DFT results

| Formula | Space group | Functional | Result |
|---|---|---|---|
| TaVC | P3m1 | r2SCAN | worst-axis ρ_0λ 24.5 ×10⁻¹⁶ Ω m² |
| BaCaPt2Ga4 | Amm2 | r2SCAN | volume per atom 21.9 Å³/atom |
| Hf5O2 | C2/c | r2SCAN | average Hf Bader charge 0.60 e; average O Bader charge -1.51 e |
| Ta4Rh5Ir | P-1 | r2SCAN | enthalpy of formation -0.58 eV atom⁻¹ |
| ErZn3 | Pnma | r2SCAN | modulus of rigidity 47.0 GPa; Young's modulus (Y) 119 GPa; Poisson's ratio 0.27; theoretical density 8.60 g/cm^3; bulk modulus 84.9 GPa; universal anisotropy index A^U 0.40 |
| K2PbTe3O12 | R-3m | HSE06 | calculated energy gap 2.41 eV |
| ScTa6Cl18 | R-3 | r2SCAN | scandium electric field gradient (V_zz) -0.32 ×10²¹ V/m²; (V_xx − V_yy)/V_zz at the Sc site 0.00; size of the Sc NMR quadrupolar coupling C_Q 1.71 MHz; Sc NQR frequency ν_NQR (highest line) 0.366 MHz; tantalum electric field gradient (V_zz) -13.4 ×10²¹ V/m²; (V_xx − V_yy)/V_zz at the Ta site 0.03 |
| CsTlB2Cl8 | R-3 | r²SCAN+rVV10 shifted to the HSE06 gap | optical absorption edge at 1 μm⁻¹ (direct transitions only) 5.97 eV; calculated onset energy in excess of the band gap E_g 0.02 eV; optical absorption edge at 10 μm⁻¹ (direct transitions only) 6.23 eV; α_dir(589 nm) 0.00 per μm; maximum theoretical PV efficiency for a 0.5-micrometer-thick absorber (direct absorption only) 0.0 % |